compound	case	functional	remark	result
MFM capacitor at 0 V (ferroelectric: Pca21 Hf0.5Zr0.5O2 (111), both electrodes: Ir (111))	6 cation planes thick, ordered alloy, fcc Ir strained to fit the film, abrupt single-domain model, polarization counted from cubic fluorite, at the interface that the polarization points away from	r2SCAN+rVV10	not checked against measurements	number of contacts from film O to electrode Ir, normalized by interface area 8.8 per nm²; closest O(film)···Ir(electrode) contact 1.98 Å; avg. contact length, film O to electrode Ir 2.14 Å; number of contacts from film Hf to electrode Ir, normalized by interface area 15.5 per nm²; closest Hf(film)···Ir(electrode) contact 2.99 Å; avg. contact length, film Hf to electrode Ir 3.45 Å
MFM capacitor of tetragonal (P4mm) PbTiO3 (001) with its Ir-terminated IrAl(001) top and bottom electrodes shorted	17 cation planes thick, ending in TiO2, CsCl-type IrAl strained to fit the film, abrupt single-domain model, at the interface that the polarization points toward	r2SCAN+rVV10	not checked against measurements; the electrode is strained by up to 8.3%	number of contacts from film O to electrode Ir, normalized by interface area 13.3 per nm²; closest O(film)···Ir(electrode) contact 2.19 Å; avg. contact length, film O to electrode Ir 2.19 Å; number of contacts from film Ti to electrode Ir, normalized by interface area 26.6 per nm²; closest Ti(film)···Ir(electrode) contact 2.70 Å; avg. contact length, film Ti to electrode Ir 2.70 Å